Calculated properties

GGA-PBEsol gives Y2CrAgC (P4/mmm) a DOS within ~0.4 eV of E_F of 0.581 states/eV per atom, a spin polarization near the Fermi level of -16.00 % and a highest spin magnetic moment among all atomic sites of 1.953 μB.
GGA-PBEsol gives Y3UBi4 (Pm-3m) a DOS within ~0.4 eV of E_F of 1.047 states/eV per atom, a spin polarization near the Fermi level of 79.38 %, a Hill shear modulus of 29.42 GPa, an isotropic Young's modulus in the Voigt–Reuss–Hill (VRH) scheme of 76.01 GPa, a maximum zone-centre phonon frequency ω_max of the modelled cell of 152.6 cm-1 and a highest spin magnetic moment among all atomic sites of 2.372 μB.
HSE predicts that Au(Ag) in Ca3Pd2Ag (P4/mmm) (1/4 substitution) has a DOS within ~0.4 eV of E_F of 0.324 states/eV per atom.
r2SCAN+D3(BJ)-ATM gives LaScC (Pmmn) a DOS within ~0.4 eV of E_F of 0.808 states/eV per atom.
GGA-PBEsol gives GaB5P6 (Cm) a DOS within ~0.4 eV of E_F of 0.044 states/eV per atom.
MVS predicts that V(Nb)[0] in TiNbWN3 (P-6) (36 atoms per supercell) has a DOS within ~0.4 eV of E_F of 0.162 states/eV per atom.
SCAN+rVV10 predicts that MnAl12 (Im-3) has a DOS within ~0.4 eV of E_F of 0.267 states/eV per atom.
HSE gives Au substituting for Ni (site 2 of 5) in TiNi12Sb3 (P4/mmm) (8.33% Au) a DOS within ~0.4 eV of E_F of 0.456 states/eV per atom.
SOGGA gives Pt(Pd) in Ba8Pd3Cu (R-3m) (1/6 substitution) a DOS within ~0.4 eV of E_F of 0.757 states/eV per atom.
r2SCAN+D3(BJ)-ATM gives Cu(i)[0] in InGa5N5As (Cm) (36 atoms per supercell) a DOS within ~0.4 eV of E_F of 0.083 states/eV per atom.
DFT-LDA gives Ag(Mg) in half-Heusler MgCuSb (12.5% Ag doping) a DOS within ~0.4 eV of E_F of 0.189 states/eV per atom.
vdW-DF2 gives ordered Ta0.5Nb0.5Mo6 (R-3) a DOS within ~0.4 eV of E_F of 0.593 states/eV per atom.
GGA-PBEsol predicts that ordered Hf0.375Zr0.625N (P-1) has a DOS within ~0.4 eV of E_F of 0.305 states/eV per atom.
GGA-PBEsol predicts that C(N)[0] in TiHf2C2N (P3m1) (24 atoms per supercell) has a DOS within ~0.4 eV of E_F of 0.211 states/eV per atom.
vdW-DF2 gives TiAg3Zn12 (P4/mmm) a DOS within ~0.4 eV of E_F of 0.289 states/eV per atom.
r²SCAN predicts that Cu(Ti) in B2 TiRu (Pm-3m) (6.25% Cu doping) has a DOS within ~0.4 eV of E_F of 0.347 states/eV per atom.
BEEF-vdW gives Ca2Pd3AgSb4 (C222) a DOS within ~0.4 eV of E_F of 0.403 states/eV per atom.
vdW-DF2 gives Ca4MgAg3 (P4/mmm) a DOS within ~0.4 eV of E_F of 0.757 states/eV per atom.
HSE gives TaVMoRu (P4mm) (remark: doubtful: the average over energy may be far from the value at the Fermi level itself, and can even change the other way) a DOS within ~0.4 eV of E_F of 0.300 states/eV per atom.
SCAN+rVV10 gives GaAl5N3As3 (P1) a DOS within ~0.4 eV of E_F of 0.150 states/eV per atom.
r2SCAN+SOC predicts that Ti16Al15Ge (I4/mmm) has a DOS within ~0.4 eV of E_F of 0.771 states/eV per atom.
HSE gives N(Se) in Pt2AgSe4 (I41/amd) (1/16 substitution) a DOS within ~0.4 eV of E_F of 0.351 states/eV per atom.
SG4 predicts that Co(Pd) in LaPdCuSn2 (Cmme) (1/6 substitution) has a DOS within ~0.4 eV of E_F of 0.486 states/eV per atom.
TASK gives Bi(Sn) in SnGeTe3 (Ima2) (1/6 substitution) a DOS within ~0.4 eV of E_F of 0.316 states/eV per atom.
r2SCAN+SOC gives a neutral Ta interstitial in TaNbC2 (P31m) (36-atom cell) a DOS within ~0.4 eV of E_F of 0.449 states/eV per atom.
GGA-PBEsol predicts that Zr substituting for V in VNbCSn (P-3m1) (1 in 8) has a DOS within ~0.4 eV of E_F of 0.603 states/eV per atom.
r2SCAN+rVV10 gives In(Ti)[0] in TiRuRhIn (F-43m) (32 atoms per supercell) a DOS within ~0.4 eV of E_F of 0.190 states/eV per atom.
GGA-PBEsol gives a neutral Si-on-Ru antisite in Zr3MoRu2Si3 (Cm) (27-atom cell) a DOS within ~0.4 eV of E_F of 0.409 states/eV per atom.
r²SCAN predicts that L12 TiIr3 (Pm-3m) has a DOS within ~0.4 eV of E_F of 0.693 states/eV per atom.
r2SCAN+rVV10 gives MnCu3Al4 (P4/mmm) a DOS within ~0.4 eV of E_F of 0.273 states/eV per atom, a spin polarization near the Fermi level of -16.82 % and a highest spin magnetic moment among all atomic sites of 3.076 μB.
SOGGA gives Sn(Si) in SrPt3Si2 (P6/mmm) (1/12 substitution) a DOS within ~0.4 eV of E_F of 0.489 states/eV per atom.
HSE gives Al(i)[0] in Mg3Ag12Al (P4/mmm) (32 atoms per supercell) (remark: doubtful) a DOS within ~0.4 eV of E_F of 0.279 states/eV per atom.